DFT results

[r2SCAN on HSE06 geometries] B4 ZnO, Ag at the Zn position, charge +1, spin 1, about Cs symmetry, nucleus: Zn with 4 O at 1.95 to 1.99 Å, 3.17 Å from the atom with the most spin, mean of 2 alike: C_Q(⁶⁷Zn) = 7.67 MHz, Voronoi atomic spin population ρ = 0.011 electrons